DFT results

crystal & symmetry & functional & remark & result \\
\hline
Ir$_3$MgNb$_2$ & P4/mmm, tetragonal & AM05 & - & formation energy -0.44 eV per atom \\
Ag$_2$AsS$_3$ & Imm2, orthorhombic & HSEsol & doubtful: it relaxed to a cell whose proportions differ from the given one's by over 8% & theoretical band gap 0.00 eV \\